- bcc-Mo asymmetric 52.2° Σ75 (3 -4 0)/(2 -11 10) grain boundary with F impurities, lowest arrangement found, 1.34 solute atoms per nm²: LAK + Landauer transport (remark: the same calculation in r2SCAN missed its lab check on pure metals' clean boundaries) specific resistance added to the clean boundary's 0.090 fΩ m², specific resistance 1.09 fΩ m², mean electron reflection probability (incident from the (3 -4 0) grain) 55.7 %, mean electron reflection probability (incident from the (2 -11 10) grain) 55.0 %, Landauer conductance per area 0.5078 ×10¹⁵ S/m²
- symmetric Σ5 [001] tilt grain boundary on the (210) plane of CsCl-type NiAl containing Si in place of Ni, 2.73 solute atoms per nm²: r2SCAN + Landauer transport (remark: this method missed its lab check on pure metals' clean boundaries; may not be converged) specific resistance added to the clean boundary's 0.202 fΩ m², specific resistance 1.02 fΩ m², mean electron reflection probability 50.9 %, Landauer conductance per area 0.4993 ×10¹⁵ S/m²
- Ti solutes at the symmetric Σ7 (21-30)[0001] tilt boundary in hcp Ru, substituting for Ru, 1.64 solute atoms per nm²: LAK + Landauer transport (remark: the same calculation in r2SCAN missed its lab check on pure metals' clean boundaries; may not be converged) specific resistance added to the clean boundary's 0.092 fΩ m², specific resistance 0.671 fΩ m², mean electron reflection probability 49.6 %, Landauer conductance per area 0.7403 ×10¹⁵ S/m²
- P at the grain boundary of a Σ3 (112)[1-10] symmetric tilt bicrystal of fcc Cu, substituting for Cu, 6.39 solute atoms per nm²: PBEsol + Landauer transport (remark: the same calculation in r2SCAN missed its lab check on pure metals' clean boundaries; may not be converged) specific resistance added to the clean boundary's 0.471 fΩ m², specific resistance 0.575 fΩ m², mean electron reflection probability 39.3 %, Landauer conductance per area 0.6846 ×10¹⁵ S/m²
- interstitial O at the Σ5(210)[001] STGB in CsCl-type RuAl, 2.51 solute atoms per nm²: PBEsol + Landauer transport (remark: the same calculation in r2SCAN missed its lab check on pure metals' clean boundaries; may not be converged) specific resistance added to the clean boundary's 0.18 fΩ m², specific resistance 1.88 fΩ m², mean electron reflection probability 71.6 %, Landauer conductance per area 0.3806 ×10¹⁵ S/m²